Relaxed structures from a DFT study of C on N's site next to Y on Al's site in AlN (P63mc)

They can include metastable forms and reference structures, such as a clean host or a free molecule. Learned potentials proposed many of the starting structures, and made any amorphous part.

A periodic cell (Al149CN149Y, charge -1), relaxed in DD-r2SCAN (23.6% exact exchange):
300
Lattice="15.468 0 0 -7.734 13.3956 0 0 0 14.8518" pbc="T T T"
Al -0.002 1.785 0.001
Al 9.28 1.785 0.001
Al 12.373 1.786 0
Al -1.549 4.466 0.001
Al 10.828 4.466 0.001
Al -3.095 7.144 -0.001
Al -4.64 9.825 0.001
Al -1.55 9.824 0.001
Al -6.189 12.503 -0.001
Al -3.095 12.501 0.001
Al -0.001 12.503 -0.001
Al 3.091 12.504 0.001
Al 6.187 12.504 0.001
N 4.639 4.176 1.794
N 2.841 7.289 1.794
N 6.437 7.289 1.794
N 3.066 1.726 1.882
N 6.212 1.726 1.882
N -0.005 1.785 1.893
N 9.283 1.785 1.893
N 12.373 1.786 1.891
N -1.551 4.463 1.893
N 1.553 4.47 1.889
N 7.725 4.47 1.889
N 10.829 4.463 1.893
N -3.095 7.147 1.887
N -0.067 7.152 1.882
N 9.345 7.152 1.882
N -4.633 9.829 1.889
N -1.557 9.829 1.889
N 4.639 9.815 1.889
N 1.506 9.876 1.882
N 7.772 9.876 1.882
N -6.186 12.502 1.887
N -3.095 12.492 1.889
N -0.004 12.501 1.887
N 3.093 12.506 1.893
N 6.185 12.507 1.893
Y 4.639 6.251 2.426
Al 1.532 0.875 2.481
Al 4.639 0.88 2.471
Al 7.746 0.875 2.481
Al 10.829 0.895 2.478
Al 13.917 0.895 2.478
Al 3.074 3.494 2.478
Al 6.203 3.494 2.478
Al 0.001 3.574 2.478
Al 9.277 3.574 2.477
Al 12.373 3.569 2.478
Al -1.571 6.249 2.481
Al 10.849 6.249 2.481
Al 1.469 6.275 2.478
Al 7.809 6.275 2.477
Al -3.095 8.931 2.475
Al -0.013 8.937 2.47
Al 9.291 8.937 2.47
Al 3.034 8.985 2.477
Al 6.244 8.985 2.477
Al -4.642 11.61 2.475
Al -1.548 11.61 2.475
Al 1.536 11.63 2.481
Al 4.639 11.607 2.477
Al 7.742 11.631 2.481
N 1.536 0.882 4.371
N 4.639 0.882 4.367
N 7.742 0.881 4.371
N 10.828 0.894 4.368
N 13.918 0.895 4.368
N 3.074 3.527 4.367
N 6.204 3.527 4.367
N -0.002 3.572 4.368
N 9.28 3.572 4.368
N 12.373 3.57 4.368
N -1.563 6.249 4.371
N 10.841 6.249 4.371
N 1.497 6.258 4.367
N 7.781 6.258 4.367
N -3.095 8.931 4.368
N -0.011 8.936 4.367
N 9.289 8.936 4.367
N 3.062 8.969 4.367
N 6.216 8.969 4.367
N -4.642 11.61 4.368
N -1.548 11.61 4.368
N 1.54 11.624 4.371
N 4.639 11.611 4.368
N 7.738 11.624 4.371
C 4.639 6.252 4.64
Al 1.557 4.472 4.949
Al 7.721 4.472 4.949
Al 4.639 9.81 4.949
Al -0.001 1.787 4.951
Al 3.085 1.766 4.959
Al 6.193 1.766 4.959
Al 9.279 1.787 4.951
Al 12.373 1.786 4.952
Al 4.639 4.411 5.005
Al -1.547 4.465 4.951
Al 10.826 4.465 4.951
Al -3.095 7.146 4.958
Al -0.022 7.148 4.959
Al 9.301 7.148 4.959
Al 3.045 7.172 5.005
Al 6.233 7.172 5.005
Al -4.638 9.826 4.952
Al -1.552 9.826 4.952
Al 1.531 9.84 4.959
Al 7.747 9.84 4.959
Al -6.187 12.502 4.958
Al -3.095 12.499 4.952
Al -0.003 12.502 4.958
Al 3.093 12.502 4.951
Al 6.185 12.502 4.951
N -0.003 1.785 6.843
N 9.281 1.785 6.843
N 12.373 1.786 6.843
N -1.551 4.464 6.843
N 1.545 4.465 6.849
N 7.733 4.465 6.848
N 10.829 4.464 6.843
N -3.095 7.147 6.847
N -4.638 9.826 6.843
N -1.552 9.826 6.843
N 4.639 9.824 6.849
N -6.186 12.502 6.847
N -3.095 12.499 6.843
N -0.004 12.502 6.847
N 3.092 12.505 6.843
N 6.186 12.506 6.843
N 3.085 1.767 6.85
N 6.193 1.767 6.85
N 4.639 4.381 6.904
N -0.021 7.147 6.85
N 9.3 7.147 6.85
N 3.019 7.186 6.904
N 6.259 7.186 6.904
N 1.533 9.839 6.85
N 7.745 9.84 6.85
Al 4.639 6.251 7.23
Al 1.541 0.888 7.43
Al 4.639 0.889 7.428
Al 7.737 0.888 7.43
Al 10.827 0.894 7.426
Al 13.919 0.894 7.426
Al -0.001 3.572 7.422
Al 3.084 3.554 7.447
Al 6.194 3.554 7.447
Al 9.279 3.572 7.422
Al 12.373 3.571 7.426
Al -1.555 6.25 7.43
Al 1.525 6.253 7.447
Al 7.753 6.253 7.447
Al 10.833 6.25 7.43
Al -3.095 8.932 7.428
Al -0.005 8.932 7.428
Al 3.08 8.947 7.447
Al 6.198 8.947 7.447
Al 9.283 8.933 7.428
Al -4.641 11.609 7.428
Al -1.549 11.609 7.428
Al 1.543 11.616 7.43
Al 4.639 11.61 7.422
Al 7.735 11.616 7.43
N 1.541 0.89 9.319
N 4.639 0.889 9.318
N 7.737 0.89 9.319
N 10.828 0.894 9.317
N 13.918 0.894 9.317
N -0.008 3.568 9.313
N 3.08 3.563 9.335
N 6.197 3.563 9.335
N 9.286 3.568 9.313
N 12.373 3.571 9.317
N -1.553 6.249 9.319
N 1.531 6.246 9.335
N 7.747 6.246 9.335
N 10.831 6.249 9.319
N 4.639 6.251 9.252
N -3.095 8.931 9.319
N -0.005 8.933 9.318
N 3.09 8.945 9.335
N 6.188 8.946 9.335
N 9.284 8.933 9.318
N -4.641 11.61 9.319
N -1.549 11.609 9.319
N 1.545 11.615 9.319
N 4.639 11.618 9.313
N 7.733 11.615 9.319
Al -0.003 1.786 9.901
Al 3.091 1.78 9.901
Al 6.187 1.78 9.901
Al 9.281 1.786 9.9
Al 12.373 1.786 9.902
Al -1.549 4.464 9.901
Al 1.538 4.461 9.9
Al 4.639 4.484 9.865
Al 7.74 4.461 9.899
Al 10.827 4.464 9.9
Al -3.095 7.145 9.902
Al -0.007 7.147 9.901
Al 3.109 7.135 9.865
Al 6.169 7.135 9.865
Al 9.285 7.147 9.901
Al -4.641 9.824 9.903
Al -1.549 9.824 9.903
Al 1.541 9.827 9.901
Al 4.639 9.833 9.899
Al 7.737 9.827 9.901
Al -6.188 12.503 9.902
Al -3.095 12.502 9.903
Al -0.002 12.503 9.902
Al 3.093 12.505 9.901
Al 6.185 12.505 9.901
N -0.004 1.786 11.791
N 3.092 1.776 11.787
N 6.186 1.776 11.786
N 9.282 1.785 11.791
N 12.373 1.786 11.793
N -1.55 4.464 11.791
N 1.535 4.459 11.782
N 4.639 4.471 11.784
N 7.743 4.459 11.782
N 10.828 4.464 11.791
N -3.095 7.146 11.79
N -0.011 7.15 11.787
N 3.098 7.141 11.784
N 6.18 7.141 11.784
N 9.289 7.15 11.786
N -4.639 9.825 11.792
N -1.55 9.825 11.792
N 1.536 9.829 11.787
N 4.639 9.836 11.782
N 7.742 9.829 11.787
N -6.187 12.502 11.79
N -3.095 12.5 11.792
N -0.003 12.502 11.79
N 3.093 12.505 11.791
N 6.185 12.505 11.791
Al 3.086 3.568 12.348
Al 6.192 3.568 12.348
Al 1.539 6.248 12.348
Al 7.739 6.248 12.348
Al 3.092 8.938 12.348
Al 6.186 8.938 12.348
Al 1.544 0.892 12.374
Al 4.639 0.891 12.375
Al 7.734 0.892 12.374
Al 10.826 0.893 12.377
Al 13.92 0.893 12.378
Al -0.004 3.571 12.378
Al 9.282 3.571 12.378
Al 12.373 3.572 12.378
Al -1.55 6.251 12.374
Al 4.639 6.251 12.392
Al 10.828 6.251 12.374
Al -3.095 8.931 12.377
Al -0.003 8.932 12.375
Al 9.281 8.932 12.375
Al -4.642 11.61 12.377
Al -1.548 11.61 12.377
Al 1.545 11.612 12.374
Al 4.639 11.613 12.378
Al 7.733 11.612 12.374
N 3.07 3.554 14.229
N 6.208 3.554 14.229
N 1.518 6.241 14.229
N 7.76 6.242 14.229
N 3.087 8.959 14.229
N 6.191 8.959 14.229
N 1.538 0.888 14.26
N 4.639 0.89 14.265
N 7.74 0.888 14.26
N 10.828 0.894 14.268
N 13.918 0.894 14.268
N -0.006 3.569 14.269
N 9.285 3.569 14.269
N 12.373 3.571 14.268
N -1.556 6.248 14.26
N 10.834 6.248 14.26
N 4.639 6.251 14.333
N -3.095 8.93 14.266
N -0.004 8.932 14.265
N 9.282 8.932 14.265
N -4.642 11.61 14.266
N -1.548 11.61 14.266
N 1.545 11.618 14.26
N 4.639 11.616 14.269
N 7.733 11.619 14.26
Al 3.085 1.777 14.847
Al 6.192 1.777 14.847
Al 4.639 4.393 14.808
Al 1.547 4.466 14.841
Al 7.731 4.466 14.841
Al -0.013 7.143 14.847
Al 9.291 7.144 14.847
Al 3.03 7.18 14.808
Al 6.248 7.181 14.808
Al 1.54 9.834 14.847
Al 4.639 9.822 14.84
Al 7.738 9.835 14.847

A periodic cell (Al149CN149Y, net moment 1 μB), relaxed in r2SCAN:
300
Lattice="15.5355 0 0 -7.7677 13.4541 0 0 0 14.9367" pbc="T T T"
Al -0.003 1.792 0.001
Al 9.322 1.792 0.001
Al 12.427 1.794 0
Al -1.558 4.485 0.001
Al 10.876 4.485 0.001
Al -4.659 9.868 0.001
Al -1.558 9.868 0.001
Al -3.108 12.554 0.001
Al 3.105 12.56 0.001
Al 6.214 12.56 0.001
N 4.659 4.22 1.825
N 2.876 7.308 1.825
N 6.442 7.308 1.825
N 3.082 1.736 1.893
N 6.236 1.736 1.893
N -0.005 1.793 1.903
N 9.323 1.793 1.903
N 12.427 1.794 1.9
N -1.558 4.483 1.903
N 1.557 4.488 1.904
N 7.761 4.488 1.904
N 10.876 4.483 1.903
N -3.109 7.179 1.897
N -0.064 7.185 1.893
N 9.382 7.185 1.893
N -4.653 9.872 1.899
N -1.564 9.872 1.899
N 1.513 9.916 1.893
N 4.659 9.861 1.904
N 7.805 9.916 1.893
N -3.108 12.547 1.899
N -6.213 12.556 1.897
N -0.004 12.556 1.897
N 3.106 12.561 1.903
N 6.212 12.561 1.903
Al 1.538 0.878 2.494
Al 4.659 0.88 2.485
Al 7.781 0.878 2.494
Al 10.877 0.899 2.492
Al 13.977 0.899 2.492
Al 3.081 3.507 2.485
Al 6.237 3.507 2.485
Al -0.004 3.586 2.492
Al 9.323 3.586 2.492
Al 12.427 3.584 2.492
Al -1.579 6.276 2.493
Al 1.47 6.298 2.485
Y 4.659 6.278 2.489
Al 7.848 6.298 2.485
Al 10.897 6.276 2.494
Al -3.108 8.97 2.488
Al -0.016 8.978 2.485
Al 3.048 9.031 2.485
Al 6.27 9.031 2.485
Al 9.334 8.978 2.485
Al -4.662 11.66 2.488
Al -1.555 11.66 2.488
Al 1.543 11.683 2.493
Al 4.659 11.664 2.492
Al 7.776 11.683 2.494
N 1.542 0.886 4.394
N 4.659 0.889 4.391
N 7.776 0.886 4.394
N 10.876 0.898 4.392
N 13.978 0.898 4.392
N 3.088 3.547 4.389
N 6.23 3.547 4.389
N -0.003 3.587 4.392
N 9.321 3.587 4.392
N 12.427 3.585 4.392
N -1.569 6.275 4.394
N 1.508 6.284 4.389
N 7.81 6.284 4.389
N 10.888 6.275 4.394
N -3.108 8.969 4.391
N -0.009 8.974 4.391
N 3.079 9.005 4.389
N 6.24 9.005 4.389
N 9.327 8.974 4.391
N -4.662 11.661 4.391
N -1.554 11.661 4.391
N 1.548 11.674 4.394
N 4.659 11.662 4.392
N 7.771 11.674 4.394
C 4.659 6.279 4.71
Al -0.004 1.793 4.981
Al 3.095 1.766 4.986
Al 6.223 1.766 4.985
Al 9.323 1.793 4.981
Al 12.427 1.794 4.982
Al 4.659 4.368 5.037
Al -1.557 4.483 4.981
Al 1.554 4.486 4.98
Al 7.764 4.486 4.98
Al 10.875 4.483 4.981
Al -3.108 7.178 4.986
Al -0.031 7.18 4.985
Al 3.004 7.234 5.037
Al 6.314 7.234 5.037
Al 9.349 7.18 4.986
Al -4.657 9.869 4.98
Al -1.56 9.869 4.98
Al 1.533 9.89 4.985
Al 4.659 9.864 4.98
Al 7.785 9.89 4.986
Al -6.214 12.556 4.986
Al -3.108 12.552 4.98
Al -0.003 12.556 4.986
Al 3.106 12.56 4.981
Al 6.212 12.56 4.981
N -0.002 1.793 6.881
N 3.103 1.786 6.886
N 6.216 1.786 6.886
N 9.321 1.793 6.881
N 12.427 1.794 6.881
N 4.659 4.446 6.93
N -1.556 4.485 6.881
N 1.554 4.486 6.885
N 7.765 4.486 6.885
N 10.875 4.485 6.881
N -3.108 7.178 6.884
N -0.01 7.177 6.886
N 3.072 7.195 6.93
N 6.246 7.195 6.93
N 9.329 7.177 6.886
N -4.66 9.868 6.881
N -1.557 9.868 6.881
N 1.547 9.874 6.886
N 4.659 9.865 6.885
N 7.772 9.874 6.886
N -6.214 12.556 6.884
N -3.108 12.555 6.881
N -0.003 12.556 6.884
N 3.105 12.559 6.881
N 6.213 12.558 6.881
Al 4.659 6.279 7.438
Al 1.548 0.894 7.473
Al 4.659 0.893 7.473
Al 7.77 0.894 7.473
Al 10.875 0.898 7.47
Al 13.98 0.898 7.47
Al -0.004 3.587 7.468
Al 3.094 3.575 7.492
Al 6.225 3.575 7.492
Al 9.322 3.587 7.468
Al 12.427 3.587 7.47
Al -1.56 6.277 7.473
Al 1.535 6.275 7.492
Al 7.784 6.275 7.492
Al 10.878 6.277 7.473
Al -3.108 8.971 7.472
Al -0.005 8.972 7.473
Al 3.1 8.987 7.492
Al 6.218 8.987 7.492
Al 9.324 8.972 7.473
Al -4.661 11.66 7.472
Al -1.556 11.66 7.472
Al 1.551 11.665 7.473
Al 4.659 11.663 7.468
Al 7.768 11.665 7.473
N 1.55 0.896 9.371
N 4.659 0.895 9.37
N 7.769 0.896 9.371
N 10.874 0.898 9.369
N 13.98 0.898 9.369
N -0.004 3.586 9.367
N 3.101 3.584 9.387
N 6.217 3.584 9.387
N 9.323 3.586 9.367
N 12.427 3.587 9.369
N -1.557 6.277 9.371
N 1.547 6.277 9.387
N 4.659 6.279 9.359
N 7.772 6.277 9.387
N 10.875 6.277 9.371
N -3.108 8.97 9.37
N -0.004 8.971 9.37
N 3.105 8.975 9.387
N 6.214 8.975 9.387
N 9.322 8.971 9.37
N -4.662 11.66 9.37
N -1.555 11.66 9.37
N 1.553 11.663 9.371
N 4.659 11.664 9.367
N 7.766 11.663 9.371
Al -0.003 1.794 9.959
Al 3.105 1.788 9.962
Al 6.214 1.788 9.962
Al 9.322 1.794 9.959
Al 12.427 1.794 9.96
Al -1.556 4.483 9.959
Al 1.545 4.481 9.964
Al 4.659 4.491 9.962
Al 7.773 4.481 9.964
Al 10.875 4.483 9.959
Al -3.108 7.176 9.959
Al -0.007 7.178 9.962
Al 3.111 7.173 9.961
Al 6.208 7.173 9.961
Al 9.326 7.178 9.962
Al -4.661 9.867 9.96
Al -1.556 9.867 9.96
Al 1.547 9.87 9.962
Al 4.659 9.875 9.964
Al 7.772 9.87 9.962
Al -6.215 12.557 9.959
Al -3.108 12.556 9.96
Al -0.002 12.557 9.959
Al 3.106 12.559 9.959
Al 6.212 12.559 9.959
N -0.003 1.794 11.858
N 3.106 1.787 11.856
N 6.213 1.787 11.856
N 9.322 1.794 11.858
N 12.427 1.794 11.859
N -1.556 4.484 11.858
N 1.545 4.481 11.855
N 4.659 4.49 11.873
N 7.774 4.481 11.855
N 10.875 4.484 11.858
N -3.108 7.177 11.856
N -0.008 7.179 11.856
N 3.11 7.173 11.873
N 6.208 7.173 11.873
N 9.326 7.179 11.856
N -4.66 9.868 11.858
N -1.557 9.867 11.858
N 1.546 9.87 11.856
N 4.659 9.875 11.855
N 7.773 9.87 11.856
N -6.214 12.557 11.856
N -3.108 12.555 11.858
N -0.002 12.557 11.856
N 3.106 12.559 11.858
N 6.212 12.559 11.858
Al 1.55 0.895 12.446
Al 4.659 0.894 12.448
Al 7.769 0.895 12.446
Al 10.874 0.897 12.449
Al 13.98 0.897 12.449
Al 3.097 3.581 12.435
Al 6.222 3.581 12.435
Al 12.427 3.587 12.449
Al -1.558 6.278 12.446
Al 1.542 6.275 12.435
Al 7.777 6.275 12.435
Al 10.877 6.278 12.446
Al -3.108 8.97 12.447
Al -0.004 8.971 12.448
Al 3.104 8.981 12.435
Al 6.214 8.981 12.435
Al 9.323 8.971 12.448
Al -4.662 11.66 12.447
Al -1.555 11.66 12.447
Al 1.552 11.664 12.446
Al 7.767 11.664 12.445
Al -0.005 3.586 12.451
Al 9.324 3.586 12.451
Al 4.659 6.279 12.485
Al 4.659 11.665 12.451
N 1.545 0.892 14.341
N 4.659 0.894 14.346
N 7.774 0.892 14.341
N 10.875 0.898 14.348
N 13.979 0.898 14.348
N 3.085 3.57 14.325
N 6.233 3.57 14.325
N 12.427 3.586 14.348
N -1.563 6.275 14.341
N 1.527 6.27 14.325
N 7.792 6.27 14.325
N 10.881 6.275 14.341
N -3.108 8.969 14.346
N -0.004 8.971 14.346
N 3.101 8.996 14.325
N 6.218 8.996 14.325
N 9.323 8.971 14.346
N -4.662 11.661 14.346
N -1.555 11.661 14.346
N 1.552 11.669 14.341
N 7.767 11.669 14.341
N -0.006 3.585 14.351
N 9.325 3.585 14.351
N 4.659 6.279 14.435
N 4.659 11.666 14.351
Al 3.099 1.78 14.933
Al 6.22 1.78 14.933
Al 4.659 4.416 14.905
Al 1.55 4.483 14.931
Al 7.769 4.483 14.931
Al -3.108 7.176 14.935
Al -0.018 7.177 14.933
Al 3.046 7.21 14.905
Al 6.272 7.21 14.905
Al 9.336 7.177 14.933
Al 1.543 9.88 14.933
Al 4.659 9.87 14.931
Al 7.775 9.88 14.933
Al -6.216 12.557 14.935
Al -0.001 12.557 14.935

A periodic cell (Al149CN149Y, charge -1), relaxed in r2SCAN:
300
Lattice="15.5355 0 0 -7.7677 13.4541 0 0 0 14.9367" pbc="T T T"
Al -0.002 1.793 0.002
Al 9.32 1.793 0.002
Al 12.427 1.794 0.001
Al -1.556 4.485 0.002
Al 10.875 4.485 0.002
Al -3.108 7.175 0
Al -4.661 9.867 0.002
Al -1.556 9.867 0.002
Al -6.216 12.558 0
Al -3.108 12.556 0.002
Al -0.001 12.558 0
Al 3.105 12.558 0.001
Al 6.214 12.558 0.001
N 4.659 4.195 1.804
N 2.855 7.321 1.804
N 6.464 7.321 1.804
N 3.08 1.734 1.892
N 6.238 1.734 1.892
N -0.005 1.793 1.903
N 9.324 1.793 1.903
N 12.427 1.794 1.901
N -1.558 4.482 1.903
N 1.559 4.489 1.898
N 7.759 4.489 1.898
N 10.876 4.482 1.903
N -3.108 7.178 1.897
N -0.066 7.183 1.892
N 9.385 7.183 1.892
N -4.653 9.872 1.899
N -1.564 9.872 1.899
N 1.513 9.919 1.892
N 4.659 9.858 1.898
N 7.805 9.919 1.892
N -3.108 12.547 1.899
N -6.213 12.556 1.897
N -0.004 12.556 1.897
N 3.107 12.561 1.903
N 6.212 12.561 1.903
Y 4.659 6.279 2.443
Al 1.539 0.879 2.496
Al 4.659 0.884 2.486
Al 7.779 0.879 2.496
Al 10.877 0.899 2.493
Al 13.978 0.899 2.493
Al 3.088 3.511 2.493
Al 6.231 3.511 2.493
Al 0.001 3.589 2.493
Al 9.318 3.589 2.493
Al 12.427 3.584 2.493
Al -1.577 6.277 2.496
Al 1.477 6.302 2.493
Al 7.842 6.302 2.493
Al 10.896 6.277 2.496
Al -3.108 8.97 2.49
Al -0.013 8.976 2.486
Al 3.048 9.024 2.493
Al 6.27 9.024 2.493
Al 9.331 8.976 2.486
Al -4.662 11.66 2.49
Al -1.555 11.66 2.49
Al 1.543 11.681 2.496
Al 4.659 11.658 2.492
Al 7.776 11.681 2.496
N 1.543 0.885 4.395
N 4.659 0.887 4.391
N 7.776 0.885 4.395
N 10.875 0.898 4.392
N 13.979 0.898 4.392
N 3.087 3.544 4.391
N 6.231 3.544 4.391
N -0.002 3.587 4.392
N 9.321 3.587 4.392
N 12.427 3.586 4.392
N -1.57 6.277 4.395
N 1.505 6.285 4.391
N 7.814 6.285 4.391
N 10.888 6.277 4.395
N -3.108 8.97 4.392
N -0.011 8.975 4.391
N 3.077 9.008 4.391
N 6.242 9.008 4.391
N 9.329 8.975 4.391
N -4.662 11.66 4.392
N -1.555 11.66 4.392
N 1.547 11.674 4.395
N 4.659 11.661 4.392
N 7.772 11.674 4.395
C 4.659 6.279 4.663
Al -0.001 1.795 4.981
Al 3.099 1.774 4.988
Al 6.22 1.774 4.988
Al 9.32 1.795 4.98
Al 12.427 1.794 4.981
Al 4.659 4.432 5.033
Al -1.554 4.484 4.981
Al 1.564 4.492 4.978
Al 7.755 4.492 4.978
Al 10.873 4.485 4.98
Al -3.108 7.177 4.987
Al -0.022 7.179 4.988
Al 3.06 7.202 5.033
Al 6.259 7.202 5.033
Al 9.341 7.179 4.988
Al -4.659 9.869 4.981
Al -1.558 9.869 4.981
Al 1.539 9.883 4.988
Al 4.659 9.853 4.978
Al 7.78 9.883 4.988
Al -6.214 12.557 4.987
Al -3.108 12.553 4.981
Al -0.003 12.556 4.987
Al 3.106 12.557 4.98
Al 6.212 12.557 4.981
N -0.003 1.792 6.881
N 3.098 1.775 6.888
N 6.22 1.775 6.888
N 9.322 1.792 6.881
N 12.427 1.794 6.881
N 4.659 4.402 6.941
N -1.557 4.484 6.881
N 1.552 4.485 6.887
N 7.766 4.485 6.887
N 10.876 4.484 6.881
N -3.108 7.178 6.885
N -0.021 7.179 6.888
N 3.034 7.217 6.941
N 6.285 7.217 6.941
N 9.34 7.179 6.888
N -4.658 9.869 6.881
N -1.559 9.869 6.881
N 1.54 9.882 6.888
N 4.659 9.866 6.887
N 7.779 9.882 6.888
N -6.213 12.556 6.885
N -3.108 12.553 6.881
N -0.004 12.556 6.885
N 3.105 12.56 6.881
N 6.213 12.56 6.881
Al 4.659 6.279 7.277
Al 1.548 0.892 7.473
Al 4.659 0.893 7.471
Al 7.771 0.892 7.473
Al 10.874 0.898 7.47
Al 13.98 0.898 7.47
Al -0.001 3.588 7.466
Al 3.098 3.57 7.49
Al 6.221 3.57 7.49
Al 9.32 3.588 7.466
Al 12.427 3.587 7.47
Al -1.561 6.277 7.473
Al 1.533 6.281 7.49
Al 7.786 6.281 7.49
Al 10.88 6.278 7.473
Al -3.108 8.971 7.471
Al -0.005 8.971 7.471
Al 3.094 8.985 7.49
Al 6.225 8.985 7.49
Al 9.323 8.971 7.471
Al -4.661 11.66 7.471
Al -1.556 11.66 7.471
Al 1.55 11.666 7.473
Al 4.659 11.66 7.466
Al 7.768 11.667 7.473
N 4.659 6.279 9.304
N 1.548 0.894 9.372
N 4.659 0.893 9.37
N 7.771 0.894 9.372
N 10.875 0.898 9.369
N 13.979 0.898 9.369
N -0.008 3.584 9.366
N 3.094 3.578 9.387
N 6.224 3.578 9.387
N 9.327 3.584 9.366
N 12.427 3.586 9.369
N -1.559 6.277 9.372
N 1.538 6.273 9.387
N 7.78 6.273 9.387
N 10.878 6.277 9.372
N -3.108 8.97 9.371
N -0.005 8.972 9.37
N 3.103 8.984 9.387
N 6.215 8.984 9.387
N 9.324 8.972 9.37
N -4.661 11.66 9.371
N -1.555 11.66 9.371
N 1.552 11.665 9.372
N 4.659 11.668 9.366
N 7.767 11.666 9.372
Al 4.659 4.504 9.923
Al 3.122 7.166 9.923
Al 6.197 7.166 9.923
Al -0.003 1.794 9.958
Al 3.105 1.788 9.959
Al 6.214 1.788 9.959
Al 9.322 1.794 9.958
Al 12.427 1.794 9.959
Al -1.556 4.483 9.958
Al 1.544 4.48 9.957
Al 7.774 4.48 9.957
Al 10.875 4.483 9.958
Al -3.108 7.176 9.959
Al -0.007 7.178 9.959
Al 9.325 7.178 9.959
Al -4.661 9.867 9.96
Al -1.556 9.867 9.96
Al 1.548 9.87 9.959
Al 4.659 9.876 9.957
Al 7.771 9.87 9.959
Al -6.215 12.557 9.959
Al -3.108 12.556 9.96
Al -0.002 12.557 9.959
Al 3.107 12.559 9.958
Al 6.212 12.559 9.958
N 1.542 4.479 11.849
N 7.777 4.479 11.849
N 4.659 9.878 11.849
N -0.004 1.793 11.858
N 3.106 1.784 11.853
N 6.213 1.784 11.853
N 9.322 1.793 11.857
N 12.427 1.794 11.859
N -1.557 4.483 11.857
N 4.659 4.491 11.85
N 10.875 4.483 11.857
N -3.108 7.177 11.857
N -0.01 7.181 11.853
N 3.111 7.173 11.85
N 6.208 7.173 11.85
N 9.329 7.181 11.853
N -4.66 9.868 11.859
N -1.557 9.868 11.859
N 1.543 9.872 11.853
N 7.775 9.872 11.853
N -6.214 12.557 11.857
N -3.108 12.555 11.859
N -0.003 12.557 11.857
N 3.106 12.56 11.857
N 6.212 12.56 11.857
Al 1.551 0.896 12.445
Al 4.659 0.895 12.447
Al 7.768 0.896 12.445
Al 10.874 0.897 12.449
Al 13.98 0.897 12.449
Al -0.004 3.587 12.45
Al 3.1 3.584 12.421
Al 6.219 3.584 12.421
Al 9.322 3.587 12.449
Al 12.427 3.588 12.449
Al -1.557 6.278 12.445
Al 1.546 6.276 12.421
Al 7.773 6.276 12.421
Al 10.876 6.278 12.445
Al -3.108 8.97 12.448
Al -0.003 8.971 12.447
Al 3.105 8.977 12.421
Al 6.213 8.977 12.421
Al 9.322 8.971 12.447
Al -4.662 11.66 12.448
Al -1.555 11.66 12.448
Al 1.552 11.663 12.445
Al 4.659 11.663 12.449
Al 7.767 11.663 12.445
Al 4.659 6.279 12.463
N 1.545 0.892 14.341
N 4.659 0.894 14.345
N 7.773 0.892 14.341
N 10.875 0.898 14.348
N 13.979 0.898 14.348
N -0.006 3.585 14.349
N 3.084 3.57 14.31
N 6.235 3.57 14.31
N 9.325 3.585 14.349
N 12.427 3.586 14.348
N -1.562 6.275 14.341
N 1.525 6.269 14.31
N 7.793 6.269 14.31
N 10.881 6.275 14.341
N -3.108 8.969 14.347
N -0.004 8.971 14.345
N 3.101 8.998 14.31
N 6.218 8.998 14.31
N 9.322 8.971 14.345
N -4.662 11.661 14.347
N -1.555 11.661 14.347
N 1.552 11.669 14.341
N 4.659 11.666 14.349
N 7.767 11.669 14.341
N 4.659 6.279 14.41
Al 3.099 1.785 14.933
Al 6.219 1.785 14.933
Al 4.659 4.414 14.895
Al 1.554 4.486 14.927
Al 7.765 4.486 14.926
Al -0.013 7.175 14.933
Al 3.045 7.211 14.895
Al 6.274 7.211 14.895
Al 9.331 7.175 14.933
Al 1.547 9.877 14.933
Al 4.659 9.865 14.926
Al 7.771 9.877 14.933
